Computed values

| Compound | Case | Functional | Remark | Orders of magnitude by which uptake on Cu(111) is faster than on SiOCH at 250 °C | Orders of magnitude by which uptake on Cu(111) is faster than on SiOCH at 350 °C |
|---|---|---|---|---|---|
| bare Cu(111) versus methylated amorphous SiO₂ (a model of SiOCH), with 2.8 Si-CH₃ and 1.4 OH per nm² | initial uptake of bis(ethylcyclopentadienyl)ruthenium after the inhibitor pyridine (100 Pa; a layer with a one-molecule gap in each cell wherever it stays), precursor partial pressure 10 Pa | transition-state theory on r2SCAN+rVV10 (no better than guessing on published processes) | this method missed its lab check on sticking probabilities; first steps on ideal surfaces, not a film's selectivity; one patch of a glass that a learned potential made; the slab may have a lower form; this approach missed its lab check on selectivity; uptake on Cu(111) is rough; uptake on SiOCH may be too high | 4.2 | 12.6 |